{"formula": "Ge1 N2 O1 Si1", "sg": "Pmm2, #25", "case": "neutral silicon on the germanium site, 40-atom cell", "xc": "HSE06 hybrid DFT", "average outward displacement of the defect's nearest neighbors [Å]": -0.100, "maximum atomic displacement in the host lattice [Å]": 0.172}
{"formula": "In3GaAs4", "sg": "Pm-3m", "xc": "MS-B86bl", "remark": "doubtful: the cell and its end members may not have kept one structure", "mixing energy relative to InAs and GaAs in the Fm-3m structure [meV/atom]": 30.84}
{"formula": "(11-20) H1 La1 O1 surface", "sg": "R-3m, #166", "case": "8.0 Å film", "xc": "TASK", "remark": "doubtful", "calculated bandgap energy [eV]": 4.04}
{"formula": "Nb1 O1", "sg": "Pm-3m, #221", "xc": "DFT (PBEsol)", "density of states within about 0.4 eV of the Fermi energy [states/eV per atom]": 0.403}
{"formula": "Bi2 F2 O1 Sr2 Ti2", "sg": "Fmmm, #69", "xc": "DFT (PBEsol)", "remark": "doubtful: it relaxed to a cell whose proportions differ from the given one's by over 8%", "density of states within about 0.4 eV of the Fermi energy [states/eV per atom]": 0.339}
{"formula": "(010) Al1 Ti1 surface", "sg": "Pmma, #51", "case": "17.4 Å film", "xc": "MACE-MPA-0 (machine-learned potential)", "surface formation energy [J/m^2]": 1.47}
{"formula": "SrCaPtAl", "sg": "R3m", "case": "(11-20) surface, 8.6 Å film", "xc": "TM", "remark": "doubtful: it includes the strain energy of another functional's geometry", "surface formation energy [J/m^2]": 0.85}
{"formula": "Sc2CoAl4Ge2", "sg": "I4/mmm", "case": "Si substituting for Ge, 1 in 8", "xc": "PET-OMat-S (machine-learned potential)", "energy of substitution [eV]": 0.12}
{"formula": "Mn1 Nb3 Se6", "sg": "P6_322, #182", "case": "sulfur substitutional on selenium, 1 in 24", "xc": "r2SCAN meta-GGA", "unit-cell edge length a [Å]": 6.065, "c [Å]": 13.14, "average distance from the dopant site to its 4 nearest neighbors [Å]": 2.495, "volume change per atom [%]": -0.525}
{"formula": "(11-20) Ir3 Ni1 surface", "sg": "P-6m2, #187", "case": "4.0 Å film", "xc": "BLYP", "density of states within about 0.2 eV of the Fermi energy [states/eV per atom]": 1.885}
{"formula": "Al3 Ca3 Sn2 Zn1", "sg": "P31m, #157", "case": "germanium substitutional on tin, 1 in 12", "xc": "r²SCAN+D3(BJ)-ATM", "energy of substitution [eV]": -0.15}
{"formula": "Cu3 N1", "sg": "Pm-3m, #221", "case": "vanadium substitutional on copper, 1 in 24", "xc": "r2SCAN meta-GGA", "remark": "doubtful: the run may have ended in a false, metastable or unconverged electronic or spin state", "energy of substitution [eV]": 0.09}
{"formula": "Au1 Cu1 Mg1 Y1", "sg": "F-43m, #216", "case": "silver substitutional on gold, 1 in 8", "xc": "DFT (PBEsol)", "density of states within about 0.4 eV of the Fermi energy [states/eV per atom]": 0.602}
{"formula": "Ti2ZrMoSe7Te", "sg": "Pm", "xc": "r2SCAN meta-GGA", "remark": "doubtful: it includes the strain energy of another functional's geometry", "formation energy [eV per atom]": -1.04}
{"formula": "ZrNiSi", "sg": "P63mc", "case": "(11-20) surface, 6.0 Å film", "xc": "DFT-LDA", "remark": "doubtful: the cells may differ in a second way, such as a distortion that only some of them made, so their differences needn't come from the stated change", "density of states within about 0.2 eV of the Fermi energy [states/eV per atom]": 0.936}
{"formula": "(100) Bi1 Cl6 Cu1 Tl1 surface", "sg": "C2, #5", "case": "10.4 Å film", "xc": "HSE06 hybrid DFT", "mean NN distance [Å]": 2.474, "distance between the top and bottom atomic planes of the slab [Å]": 9.709, "minimum interatomic distance [Å]": 2.220}
{"formula": "(11-20) Mo1 N2 Ta1 surface", "sg": "P-6m2, #187", "case": "5.7 Å film", "xc": "r2SCAN meta-GGA", "mean NN distance [Å]": 2.057, "distance between the top and bottom atomic planes of the slab [Å]": 4.110, "minimum interatomic distance [Å]": 1.992}
{"formula": "Ta3V2N5", "sg": "P-6m2", "case": "C substituting for N (site 1 of 3), 1 in 20", "xc": "r2SCAN meta-GGA", "energy of substitution [eV]": 1.89}
{"formula": "A15 Nb3Sn", "case": "sodium substitutional on tin, 12.5% Na", "xc": "DFT (PBEsol)", "density of states within about 0.4 eV of the Fermi energy [states/eV per atom]": 1.179}
{"formula": "rhombohedral Bi", "sg": "R-3m", "case": "Sr substituting for Bi, 1 in 32", "xc": "r2SCAN meta-GGA", "remark": "doubtful", "energy of substitution [eV]": -1.14}
{"formula": "Hf1 O8 Sn2 V1", "sg": "Immm, #71", "xc": "PBEsol+SOC", "remark": "doubtful: it includes the strain energy of another functional's geometry", "mixing energy relative to VSnO4 and HfSnO4 in the Cmmm structure [meV/atom]": 20.23}
{"formula": "2H-CuAlO2", "sg": "P63/mmc", "case": "Sc substituting for Cu, 1 in 8", "xc": "HSE06 hybrid DFT", "calculated largest gap near EF [eV]": 1.451, "calculated electronic gap between occupied and empty levels [eV]": 0.418}
{"formula": "Al1 Ba1 Sr1 Zn1", "sg": "R3m, #160", "xc": "MACE-MPA-0 (machine-learned potential)", "remark": "doubtful: it relaxed to a cell whose proportions differ from the given one's by over 8%; without LO-TO splitting", "highest Γ-point phonon frequency [cm^-1]": 208}
{"formula": "(311) Pd2 Si1 surface", "sg": "Fm-3m, #225", "case": "11.9 Å film", "xc": "HISS", "remark": "doubtful: it includes the strain energy of another functional's geometry", "surface formation energy [J/m^2]": 1.45}
{"formula": "Zn4P6N12S", "sg": "I-43m", "xc": "r2SCAN meta-GGA", "unit-cell edge length a [Å]": 8.177, "lab value": "a = 8.204 Å (cubic)"}
{"formula": "In1 N3 Sc2", "sg": "P4/nmm, #129", "xc": "OFR2", "calculated lowest direct band-gap energy E_dir [eV]": 0.385}
{"formula": "(010) Br1 H1 Na2 O1 surface", "sg": "P2_1/m, #11", "case": "5.6 Å film", "xc": "r²SCAN+D4", "electron affinity (EA) [eV]": 1.60}
{"formula": "Al3 Ga1 P2 Sb2", "sg": "Cm, #8", "xc": "SevenNet-l3i5+D3(BJ) (machine-learned potential)", "θD^el [K]": 315.1}
{"formula": "Hf2 Nb1 Sb1", "sg": "P4/mmm, #123", "case": "zirconium substitutional on niobium, 1 in 8", "xc": "HSE06 hybrid DFT", "density of states within about 0.4 eV of the Fermi energy [states/eV per atom]": 0.508}
{"formula": "(11-20) rhombohedral NdOF surface", "case": "3.9 Å film", "xc": "HSEsol", "ionisation energy [eV]": 5.52}
{"formula": "Pt3SO3", "sg": "R-3c", "xc": "r²SCAN-L", "remark": "doubtful", "density of states within about 0.4 eV of the Fermi energy [states/eV per atom]": 0.893}
{"formula": "La6Sn2Te3S", "sg": "P-1", "xc": "DFT (PBEsol)", "density of states within about 0.4 eV of the Fermi energy [states/eV per atom]": 0.444}